Simulation summary

reaction Sc(CH3NC(CH3)NCH2)(Me-amd)2* → Sc(Me-amd)2* + CH3NC(CH3)NCH2* on Sc/Si-terminated ScSi(010) (axes c < a < b), Me-amd: N,N'-dimethylacetamidinate by r²SCAN+rVV10//rev-vdW-DF2 (remark: the same calculation in rev-vdW-DF2 missed its lab check; the program warned about an electronic state) → activation energy from the adsorbed reactant 0.84 eV